Relaxed structures from a DFT study of the recoil ejection of HfF(OH) from the surface of amorphous HfO2 with 6.7 OH per nm², then modified (added HF: 1.7 per nm²)

They can include metastable forms, forms that only their symmetry keeps from distorting, and reference structures, such as a clean host or a free molecule. Many lattices were held, and may come from another functional. Learned potentials proposed many of the starting structures, and made any amorphous part.

A slab (2 F, 16 H, 28 Hf and 63 O atoms), relaxed in r2SCAN with the first 49 atoms held:
109
Lattice="11.0452 0 0 -0.3012 10.8186 0 0 0 27.3" pbc="T T F"
H 3.936 6.808 2
O 4.147 7.473 2.655
H 0.503 1.544 3.021
H 2.618 3.776 3.005
O 1.034 0.885 3.479
O 1.971 3.436 3.627
H 6.892 8.544 3.691
O 1.544 9.102 3.87
O 9.528 8.735 4.066
Hf 3.057 7.979 4.209
H 4.377 10.627 4.22
O 2.018 6.307 4.3
O 4.565 9.685 4.312
O 6.901 8.257 4.61
Hf -0.088 9.996 4.559
O 10.165 4.413 4.75
Hf 2.333 1.742 4.914
O 4.261 1.958 4.916
Hf 1.026 4.792 4.981
H 6.879 6.044 4.958
O 9.872 0.572 5.287
O 6.962 5.309 5.578
O 7.571 2.533 5.751
Hf 8.725 8.243 5.782
O 1.72 0.124 5.932
Hf 5.617 9.168 6.042
O 1.548 3.061 6.13
Hf 8.717 4.309 6.109
O 3.958 7.954 6.117
Hf 5.618 2.347 6.356
O 9.403 6.454 6.39
O 10.53 9.066 6.431
O 5.564 0.263 6.567
Hf 8.797 1.012 6.78
O 7.66 9.826 6.836
O 0.983 5.385 6.872
O 5.046 4.194 6.951
O 6.887 7.56 6.973
O 9.74 2.813 7.215
Hf 6.206 5.764 7.69
O 1.466 8.172 7.661
Hf 0.733 10.249 7.7
Hf -0.152 6.857 7.828
Hf 0.517 3.438 7.92
O 7.726 4.499 7.956
O 4.279 2.079 8.061
O 6.846 1.814 8.203
Hf 3.387 7.977 8.179
O 5.192 9.052 8.168
O 9.958 0.186 8.243
O 0.97 1.502 8.359
O 4.159 6.158 8.365
O 2.743 10.18 8.526
Hf 5.266 0.345 8.632
O 10.328 5.054 8.632
Hf 4.043 3.938 8.809
O 9.373 8.096 8.758
Hf 7.334 8.735 8.767
O 2.065 4.1 9.229
O 6.784 6.864 9.407
Hf 7.391 3.193 9.609
O 5.789 4.407 9.576
O 6.686 10.469 9.595
O 0.398 9.86 9.724
Hf 10.699 1.059 9.973
O 0.384 6.89 9.988
O 8.8 1.792 10.255
O -0.04 3.133 10.252
O 2.896 8.145 10.255
O 4.366 0.203 10.434
O 3.842 2.84 10.611
Hf 10.324 5.119 10.608
Hf 2.253 10.14 10.606
O 8.343 4.693 10.746
Hf 10.001 8.574 10.671
O 7.915 8.636 10.851
O 1.517 1.179 11.023
O 6.406 2.001 11.057
Hf 1.934 3.202 11.142
Hf 7.447 6.58 11.244
Hf 7.838 0.348 11.335
O 9.528 10.502 11.307
Hf 1.994 6.772 11.436
O 9.449 6.794 11.623
O 3.508 5.523 11.655
O 0.932 4.982 11.816
Hf 4.632 1.487 11.935
O 0.803 8.608 11.973
H 5.72 8.513 12.203
O 5.854 7.545 12.261
O 5.779 10.523 12.407
H 6.699 4.334 12.509
O 6.498 5.272 12.629
O 2.949 10.655 12.602
O 2.949 2.553 12.934
H 0.737 8.879 12.898
H 2.57 0.293 13.121
F 8.111 1.202 13.146
Hf 4.647 6.103 13.212
O 2.896 7.362 13.224
H 5.935 10.476 13.361
H 3.264 3.23 13.574
H 6.633 2.002 13.748
H 2.922 8.227 13.653
O 5.655 2.138 13.778
H 5.354 3.023 14.141
O 4.396 4.376 14.33
F 4.91 6.987 14.93
H 4.363 4.565 15.277
